DFT results

[ωB97M-V/SMD//B3LYP-D4 with no outer waters] complexation equilibrium [Zn(C5H7O2)(H2O)4]⁺ + C5H7O2⁻ ⇄ [Zn(C5H7O2)2(H2O)2] + 2 H2O in water, ligand, in any protonation state: acetylacetonate (remark: this method missed its lab check; the method's mean absolute error on like measurements is 9.3 log units): binding constant expressed as log10 K at 25 °C = 11.5, ΔrG⦵(25 °C) = -65.4 kJ mol⁻¹
[r2SCAN-D4/SMD//B3LYP-D4 with 12 explicit outer waters] ligand exchange [Zn(H2O)6]²⁺ + C2H6O7P2²⁻ ⇄ [Zn(C2H6O7P2)(H2O)4]⁰ + 2 H2O in aqueous medium, ligand, in any protonation state: 1-hydroxyethane-1,1-diphosphonate (remark: the same calculation in ωB97M-V/SMD missed its lab check; the method's mean absolute error on like measurements is 2.9 log units): binding constant expressed as log10 K at 25 °C = 6.2
[ωB97M-V/C-PCM//B3LYP-D4 with no outer waters] [Pt(NO3)(H2O)3]⁺(aq) + NO3⁻(aq) ⇌ [Pt(NO3)2(H2O)2](aq) + H2O, ligand, in any protonation state: nitrate (remark: the same calculation in ωB97M-V/SMD missed its lab check): binding constant expressed as log10 K at 25 °C = 6.7
[ωB97M-V/C-PCM//B3LYP-D4 with no outer waters] aqueous equilibrium [Sn(H2O)5]²⁺ + I⁻ ⇌ [SnI(H2O)5]⁺ (remark: the same calculation in ωB97M-V/SMD missed its lab check; a structure keeps a stray imaginary mode): binding constant expressed as log10 K at 25 °C = 6.8
[PBE0-D3(BJ)/SMD//B3LYP-D4 with 12 explicit outer waters] reaction of [Ga(C3H4N2)2(H2O)4]³⁺ with C3H4N2 in water to yield [Ga(C3H4N2)3(H2O)3]³⁺ and H2O, ligand, in any protonation state: imidazole (remark: the same calculation in ωB97M-V/SMD missed its lab check; the method's mean absolute error on like measurements is 3.3 log units): binding constant expressed as log10 K at 25 °C = 4.2
[ωB97M-V/SMD//B3LYP-D4 with 12 explicit outer waters] equilibrium [Mo(H2O)6]³⁺ + C6H5O7³⁻ ⇌ [Mo(C6H5O7)(H2O)3] + 3 H2O in aqueous solution, ligand, in any protonation state: citrate (remark: this method missed its lab check; the method's mean absolute error on like measurements is 2.5 log units): binding constant expressed as log10 K at 25 °C = 17.5, ΔrG⦵(25 °C) = -99.7 kJ mol⁻¹
[ωB97M-V/C-PCM//B3LYP-D4 with no outer waters] aqueous complex formation ([VO(H2O)5]^2+ + SO4^2- = [VO(SO4)(H2O)4] + H2O), ligand, in any protonation state: sulfate (remark: the same calculation in ωB97M-V/SMD missed its lab check): binding constant expressed as log10 K at 25 °C = 23.8
[LC-ωPBE-D3(BJ)/SMD//B3LYP-D4 with no outer waters] the aqueous equilibrium [Cr(C6H4O2)(H2O)4]⁺ + C6H4O2²⁻ ⇌ [Cr(C6H4O2)2(H2O)2]⁻ + 2 H2O, ligand, in any protonation state: catecholate (remark: the same calculation in ωB97M-V/SMD missed its lab check; the method's mean absolute error on like measurements is 10.4 log units): binding constant expressed as log10 K at 25 °C = 32.0
[PBE0-D3(BJ)/SMD//B3LYP-D4 with 12 explicit outer waters] aqueous equilibrium [Ce(H2O)8]³⁺ + C2F3O2⁻ ⇌ [Ce(C2F3O2)(H2O)8]²⁺, ligand, in any protonation state: trifluoroacetate (remark: the same calculation in ωB97M-V/SMD missed its lab check; the method's mean absolute error on like measurements is 3.3 log units): binding constant expressed as log10 K at 25 °C = 2.8
[r2SCAN-D4/SMD//B3LYP-D4 with no outer waters] reaction of [VO(H2O)5]²⁺ with C5H7O2⁻ in water to give [VO(C5H7O2)(H2O)3]⁺ and 2 H2O, ligand, in any protonation state: acetylacetonate (remark: the same calculation in ωB97M-V/SMD missed its lab check; the method's mean absolute error on like measurements is 10.1 log units): binding constant expressed as log10 K at 25 °C = 23.9
[LC-ωPBE-D3(BJ)/SMD//B3LYP-D4 with no outer waters] the aqueous equilibrium [Ag(C2H2N3)(H2O)] + C2H2N3⁻ ⇌ [Ag(C2H2N3)2]⁻ + H2O, ligand, in any protonation state: 1,2,4-triazole (remark: the same calculation in ωB97M-V/SMD missed its lab check; the method's mean absolute error on like measurements is 10.4 log units): binding constant expressed as log10 K at 25 °C = 10.7
[ωB97M-V/SMD//B3LYP-D4 with 12 explicit outer waters] the aqueous equilibrium [Ba(H2O)9]²⁺ + C6H4O2²⁻ ⇌ [Ba(C6H4O2)(H2O)6] + 3 H2O, ligand, in any protonation state: catecholate (remark: this method missed its lab check; the method's mean absolute error on like measurements is 2.5 log units): binding constant expressed as log10 K at 25 °C = 4.7, ΔrG⦵(25 °C) = -26.6 kJ mol⁻¹